| Crystal | Case | Method | Remark | Result |
|---|---|---|---|---|
| a-SiO$_{2}$ surface at a coverage of 4.1 OH/nm² | band of the twist of SiH2 bonded to two O (mixed with the symmetric Si-O stretch of O bonded to two Si; motion of the slab's own bonds; one mode per cell) at the reacting site after the step O-H* + O-SiH3* → (O)2SiH2* + H2 (earlier: SiH3(NiPr2) binds at O-H and loses NiPr2 as HNiPr2), cell covering 1.5 square nanometres | rev-vdW-DF2 | not checked against measurements; one small patch, and a learned potential made the glass; the product may have lower forms; less sure, as it couples to atoms that were held | absolute IR intensity A per cell (E-field perpendicular to the surface) 0.1 km/mol |
| β-Si3N4(0001) with 6.0 NH2 and 6.0 NH per nm² | band of the symmetric N-H stretch of weakly hydrogen-bonded NH2 bonded to Si (one mode per cell) at the reacting site after the step N-H* + SiH3(NiPr2) → N-SiH3* + HNiPr2, 1.5 nm² cell | rev-vdW-DF2 | not checked against measurements; the product may have lower forms | absolute IR intensity A per cell (E-field perpendicular to the surface) 0.1 km/mol |
| Si(001)-(2×1):H surface (termination intact outside the sites involved) | band of the symmetric Si-H stretch of SiH3 bonded to Ge (one mode per cell) at the reacting site after the step SiH3CH3(g) → SiH3* + CH3* (at the two atoms of one dimer (bare Ge and bare Ge)), cell covering 2.4 square nanometres | PBEsol | not checked against measurements; the product may have lower forms | absolute IR intensity A per cell (E-field perpendicular to the surface) 24 km/mol |
| ZB ZnS(110) at a coverage of 1 H$_{2}$S per top-layer Zn (2/3 as H$_{2}$S*, 1/3 as SH* + H*) | band of the S-H stretch of SH2 bonded to Zn (the 3rd highest in wavenumber of 6 such; one mode per cell), cell covering 1.2 square nanometres | r²SCAN+rVV10 | not checked against measurements | absolute IR intensity A per cell (E-field perpendicular to the surface) 27 km/mol |
| hydroxylated monoclinic ZrO2(-111), with 4.5 bridging OH per nm² | band of the bend of OH bonded to two Zr (the 2nd highest in wavenumber of 4 such; one mode per cell) at the reacting site after the step O-H* + MoO2Cl2 → O-MoO2Cl* + HCl, 1.3 nm² cell | rev-vdW-DF2 | not checked against measurements; the product may have lower forms | absolute IR intensity A per cell (E-field perpendicular to the surface) 1.8 km/mol |
| Ge(001)-(2×1):H surface (termination intact outside the sites involved) | band of the Ge-H stretch of GeH bonded to two Ge (one mode per cell) at the reacting site after the step GeH3* → GeH* + H2(g) (at the two atoms of one dimer (Ge-GeH3 and Ge-H)), cell covering 2.6 square nanometres | PBEsol | not checked against measurements; the product may have lower forms; rough, from few k-points | sum of the two in-plane components of the infrared intensity per cell 990 km/mol |
| hydroxyl-covered α-Al$_{2}$O$_{3}$(0001) with terminal OH at 5.1/nm² and bridge-bonded OH at 5.1/nm² | band of the bend of OH bonded to three Al (the higher in wavenumber of 2 such; 7 modes per cell), cell covering 1.4 square nanometres | PBEsol | not checked against measurements | absolute IR intensity A per cell (E-field perpendicular to the surface) 200 km/mol |
| hydroxylated m-HfO$_{2}$($\bar{1}$11) with 2.3 terminal and 2.3 bridging OH groups per nm² | band of the bend of OH bonded to two Hf (the lower in wavenumber of 2 such; one mode per cell) at the reacting site before the step OH* + CF3COOH → O2CCF3* + H2O, cell covering 1.3 square nanometres | r²SCAN+rVV10 | not checked against measurements | absolute IR intensity A per cell (E-field perpendicular to the surface) 35 km/mol |
| 4H-SiC(0001) with each surface Si atom singly terminated by hydrogen | band of the bend of SiH bonded to three C (8 modes per cell) at the reacting site after the step Si-H* + MoO2Cl2 → Si-MoO2Cl* + HCl, cell covering 1.0 square nanometres | r²SCAN+rVV10 | not checked against measurements; the product may have lower forms; less sure, as it couples to atoms that were held | absolute IR intensity A per cell (E-field perpendicular to the surface) 0.6 km/mol |